Simulation summary

## ordered Sn0.25Si0.25Ge0.5 [Pmm2, orthorhombic], uniaxial strain ε = -1.6% along [100]
GFN1-xTB (tight binding) results
E_strained − E_unstrained: 1.562 meV atom⁻¹
applied uniaxial stress (σ > 0 for tension): -1.188 GPa

## ZrPd [Cmcm]
LAK results
average DOS within approximately ±0.2 eV of the Fermi level: 0.558 states/eV per atom
avg. Fermi velocity vF: 3.594 10⁵ m/s

## Rh3Ag2Sb [P-3m1, trigonal]
SevenNet-l3i5 (machine-learned potential) results
remark: without LO-TO splitting
highest optical phonon frequency at Γ: 188 cm⁻¹

## L10 AuCu [P4/mmm, tetragonal], uniaxial strain ε = -2% along [100]
LDA results
average DOS within approximately ±0.2 eV of the Fermi level: 0.234 states/eV per atom
avg. Fermi velocity vF: 12.17 10⁵ m/s